First-principles data

Crystal; System; Theory; Remark; Result
In-Zn-O in the amorphous phase (In:Zn at. ratio 1:5); "Zn atom (bonded to 4 O; 2.54 Å from the defect) at interstitial H (charge +1; as a hydroxyl; nearest metals Zn at 2.3 Å, Zn at 2.4 Å, Zn at 2.5 Å, Zn at 2.5 Å and Zn at 2.8 Å)"; r2SCAN; "not checked against measurements; a learned potential made the glass; without the cell's charged background, about 0.2 eV higher per unit of positive charge; with the core hole its sign may differ"; "initial-state contribution to the Zn 1s binding energy shift from the average over Zn atoms in the defect-free film 0.20 eV; initial-state ΔBE(Zn 1s) vs. the same atom without the defect 0.23 eV"
zero-bias MIM junction of FE Hf0.5Zr0.5O2(111) (Pca2_1) with Ru(0001) on both sides; 6 cation planes thick, ordered alloy, hcp Ru strained to fit the film, abrupt single-domain model, polarization counted from cubic fluorite, with Hf in place of all the outermost cations at its top interface, polarized away from the top interface, at the interface that the polarization points toward; r2SCAN+rVV10; not checked against measurements; "areal density of Hf(film)–Ru(electrode) contacts 13.3 per nm²; d_min(Hf_film–Ru_electrode) 2.99 Å; average Hf–Ru contact length (Hf in the film, Ru in the electrode) 3.29 Å"